First-principles data

GFN1-xTB (tight binding) run on Zr5SSe9 [P3m1], at 4.5 GPa (remark: doubtful: it relaxed to a cell whose proportions differ from the given one's by over 8%) finished: volume = 22.2 Å³ per atom
rev-vdW-DF2 run on Nb5Te2 [I4/mmm, tetragonal] finished: volume = 20.9 Å³ per atom